Calculations on a free-standing [100] NW (diameter 0.64 nm) of Ni2Si [Pnma] (15-atom Ni10Si5 repeat unit, axial transport at 300 K, atomic-sphere projection) with r2SCAN meta-GGA (remark: partly reconstructed from the ideal cut; magnetic here, unlike the bulk, perhaps spuriously; functionals differ widely on its moments) yield a fraction of the ballistic conductance carried by undercoordinated atoms of 92.0 %.